First-principles data

GW (G0W0@PBE) run on CsKCl2 (R-3m) finished: calculated bandgap = 7.7 eV
PET-MAD-S 1.6 (machine-learned potential) run on MgSnSiO5 (Amm2), +1.6% [001] uniaxial strain finished: atomic volume = 11 A^3/atom
PBE+D3(BJ) run on Hf2S3Se (P3m1) finished: electron effective mass = 0.60 m0
PBE run on Pb2SnTiO6 (P4mm), at 6 GPa finished: calculated bandgap = 1.7 eV
PBE+D3(BJ) run on SbGaSe2Te (Cm), (100) in-plane biaxial strain of +1% finished: longest Sb bond length in the first coordination shell = 3.075 Å, strain along the (100) plane normal = -1.240 %
r2SCAN run on MoMnO4 (Cmmm) finished: maximum spin magnetic moment on a single atom = 3.759 μ_B
r2SCAN run on ScLu2AlO6 (R3) finished: electron effective mass = 0.83 m0
PBEsol run on WRu2Co (P4/mmm), on the lattice of TaRu2Co finished: product of resistivity and electron mean free path, averaged over directions = 7.351 10⁻¹⁶ Ω m², ρ0λ within the basal plane = 6.888 10⁻¹⁶ Ω m², c-axis resistivity–mean free path product = 8.494 10⁻¹⁶ Ω m²
PBEsol run on defect chalcopyrite CdGa2Se4 finished: density ρ = 5.334 g/cm3, mean nearest-neighbor separation = 2.452 Å, lattice parameter a = 5.725 Å, lattice parameter c = 10.78 Å, average Se-site bond length (3 nearest neighbors) = 2.493 Å [expt.: density 5.32 g/cm³ (defect chalcopyrite), a = 5.743, c = 10.73 Å (defect chalcopyrite, 298 K)]
PBE run on Fe5CdO8 (F-43m) finished: density ρ = 5.377 g/cm3, mean nearest-neighbor separation = 1.998 Å, lattice parameter a = 8.626 Å, average Cd-site bond length (4 nearest neighbors) = 2.116 Å
rev-vdW-DF2 run on GeSb2S4 (R-3m) finished: atomic volume = 22 A^3/atom
PET-OMAD-S (machine-learned potential) run on Ta4C3N (Pm-3m) finished: formation energy from the elements = -0.8 eV/atom